First-principles data

crystal, space group, system, functional, remark, result
GaCrO4(111) surface, "Cmcm, orthorhombic", -, DFT-r2SCAN, may be polar, surface energy 0.86 J/m2
MgAl2SbAsSe4, "P3m1, trigonal", -, DFT-r2SCAN, -, bulk modulus 23 GPa
Au3IrSb4P8F48, "P-1, triclinic", -, HSE06+D3, -, formation energy -2.27 eV/atom
Sc14Sn3N13, "R-3m, rhombohedral", -, r2SCAN+rVV10, -, bulk modulus 162 GPa
LaYRh2, Amm2, (001) surface, DFT-r2SCAN, -, surface energy 0.88 J/m2
KSrIrTaO6, "F-43m, cubic", -, DFT-r2SCAN, -, volume 12.4 Å³/atom
HfFeAl, Imma, -, DFT-r2SCAN, -, formation energy -0.39 eV/atom
K8Zn11GeS16, "C2, monoclinic", Li incorporated on the Zn sublattice, "the study of a defect (r2SCAN, against HSE06's band edges, with one trapped carrier's self-interaction removed)", -, dopant's formation energy in mid-gap -0.19 eV